Simulation summary

[DFT-r2SCAN] SiC (silicon carbide) in F4̄3m, full screw dislocation, Burgers vector 1/2⟨110⟩, line along ⟨110⟩, core structure: glide set, reconstructed with a double period, dipole array with cores 15 Å apart (remark: the same calculation in HSE06 missed its lab check): E_HOMO − E_VBM(bulk), with bulk E_g = 1.72 eV = 0.28 eV, lowest empty electronic level referenced to the bulk E_v (E_g,bulk = 1.72 eV) = 1.72 eV
[DFT-r2SCAN] BP in F-43m, perfect screw dislocation, Burgers vector 1/2⟨110⟩, line along ⟨110⟩, core structure: shuffle set, in the middle of a six-membered ring, dipole array with cores 16 Å apart (remark: the same calculation in HSE06 missed its lab check): E_HOMO − E_VBM(bulk), with bulk E_g = 1.42 eV = 0.19 eV, lowest empty electronic level referenced to the bulk E_v (E_g,bulk = 1.42 eV) = 0.95 eV
[DFT-r2SCAN] ZnSe (zinc(II) selenide) in F4̄3m, 30° partial dislocation of Shockley type, Burgers vector 1/6⟨112⟩, line along ⟨110⟩, glide plane (111), core structure: glide set, unreconstructed, dipole array with cores 19 Å apart (remark: the same calculation in HSE06 missed its lab check): highest occupied level relative to the bulk VBM, over both cores (bulk band gap 1.88 eV) = 0.74 eV, lowest unoccupied state above the bulk valence band maximum, over both dislocation cores, for a bulk band gap of 1.88 eV = 1.78 eV
[DFT-r2SCAN] ZnTe (zinc telluride) in F4̄3m, full 60° dislocation, slip vector 1/2⟨110⟩ on (111), dislocation line ∥ ⟨110⟩, minimum-energy core of those found, 20 Å between the two cores of the dipole (remark: the same calculation in HSE06 missed its lab check): highest occupied level relative to the bulk VBM, over both cores (bulk band gap 1.8 eV) = 0.48 eV, lowest unoccupied state above the bulk valence band maximum, over both dislocation cores, for a bulk band gap of 1.8 eV = 1.52 eV